Computed values

An ordered monolayer of the thiol C12H10S (R-SH → RS* + ½ H2, R = biphenyl-4-yl) on bare Cu(111) (5.21 molecules per nm², 2 per cell) was studied in BEEF-vdW on rev-vdW-DF2 geometries (remark: not checked against measurements), where its work function of the unfunctionalized surface equals 4.99 eV.